H interstitial in amorphous InGaZnO4 (cooling rate 3 K/ps), N = 168 atoms, sample 8, EF − E_CBM = 0, with respect to ½H2
functional: HSE06 (relaxed in HSE06)
remark: a learned potential made the glass; not checked against measurements; includes a lasting rearrangement of the glass
formation energy E_f at the most favorable site for OH with two neighboring trapped electrons at charge -1: 0.54 eV